{"compound": "initially bare Si(100), with buckled dimers (p(2×2)), after adding 13.5 F per nm²", "system": "one impact of a neutral 50 eV Ar atom, incident along the normal, on a line that passes 1.99 Å from F 0.9 Å above the top and 1.23 Å from F 0.2 Å below the top, slab at 0 K", "method": "DFT-r2SCAN", "remark": "not checked against measurements; a longer run might end differently; one trajectory, not a mean", "permanent energy change from the Ar impact (relaxed slab with the Ar and any ejected species at rest, vs. untouched slab and free projectile) [eV]": 6.31}